DFT results

* low-density amorphous InGaZnO4 (4.75 g/cm³), In atom (with a share of the trapped electrons; neighbours O at 2.12, 2.18 and 2.18 Å; nearest metal Zn at 2.49 Å; 4.74 Å from the defect) at interstitial H (charge -1; as a hydroxyl; nearest metals Zn at 2.4 Å, In at 2.7 Å, In at 2.8 Å, Zn at 2.9 Å and In at 2.9 Å): r2SCAN (remark: not checked against measurements; a learned potential made the glass; metals trap two of the electrons, and in HSE06 such forms are almost never as stable as charge +1; includes a lasting rearrangement of the glass; without the cell's charged background, about 0.2 eV higher per unit of positive charge; with the core hole its sign may differ) In 1s binding energy shift without final-state effects, relative to the In average in the defect-free film 0.06 eV, initial-state contribution to the In 1s binding energy shift, referenced to the same atom with no defect present -0.40 eV